r2SCAN run on hexagonal AsCd2I in #187 finished: a = 4.166 Å, lattice parameter c = 7.304 Å, density = 6.453 g/cm³, avg. NN distance rNN = 2.921 Å, shortest I–X distance (X in the first shell) = 3.264 Å, maximum first-shell bond length around iodine = 3.264 Å
LDA run on monoclinic Cs2F2GaH4Li in #12, uniaxial strain ∥ [001]: +1% finished: cell volume per atom = 14.8 Å³/atom